compound & symmetry & case & functional & remark & calculated direct band gap [eV] & measured \\
\hline
Lu2O3 (lutetia) & R-3c & - & PBE & - & 4.089 & Lu2O3 (Ia-3): band gap = 5.5 eV \\
InN6Sc5 & C2/m & - & PBE0+D3(BJ)-ATM & - & 2.581 & - \\
Mg2SiGeO6 & R3 & - & GW (G0W0@PBEsol) & - & 6.967 & - \\
S4SnZr & P2/m & pressurized to 2 GPa & HSE06 & - & 1.141 & - \\
MgSc4Se8Zn & F-43m & - & PBE0 & - & 2.151 & - \\
Sb2Se2Te & R-3m & - & r2SCAN+rVV10 & - & 0.557 & - \\
Zn2STe & P3m1 & - & GW (G0W0@PBE) & - & 1.144 & - \\
Al2LaO6Y & R32 & - & vdW-DF-cx & - & 4.648 & - \\
Cu2InO4Sc & P-3m1 & (0001) plane strained biaxially by +1.5% & PBEsol & - & 1.095 & - \\
AlIn3N4 & Pm & - & PBE0@PBE & - & 1.998 & - \\
CaClNSr & R3m & (0001) plane strained biaxially by +3.6% & HSE06@PBE & - & 3.241 & - \\
AlAs2In2Sb & Imm2 & - & PBEsol+D3(BJ) & doubtful: the gap is so narrow that the bands may be crossed or inverted & 0.129 & - \\
SSeTeZn3 & Cm & under uniaxial strain of -2.4% in the [010] direction & HSE06@PBE & - & 1.737 & - \\
CdF12Pt2Zn & P-1 & - & GLLB-SC & - & 3.607 & - \\
Ba3HfSn2O9 & P4/mmm & -1% uniaxial strain along [110] & HSE06@PBE & - & 3.539 & - \\
HfO6Pb2Zr & P4mm & (110) plane strained biaxially by -0.8% & r2SCAN & - & 2.899 & - \\
AlGaIn2N4 & Pc & (001) plane strained biaxially by -1.6% & HSE06@PBE & - & 2.086 & - \\
MoO12W3 & Pmm2 & - & PBEsol & - & 0.355 & - \\
HfO6Pb2Ti & P4/mmm & - & PBEsol & - & 1.591 & - \\
Sr2PbTiO6 & P4/mmm & - & RPBE & - & 1.265 & - \\
S2SeZn3 & P63mc & - & HSEsol & - & 2.652 & - \\
Al2GaInN4 & Cm & under biaxial strain of +2% in the (001) plane, other dimensions fixed & HSE06@PBE & - & 2.720 & - \\
AgLaO2 & P-6m2 & under biaxial strain of -4.5% in the (0001) plane, other dimensions fixed & r2SCAN & doubtful: the gap is so narrow that the bands may be crossed or inverted & 0.305 & - \\
ZrSiO4 & Cmmm & - & r2SCAN & - & 1.971 & - \\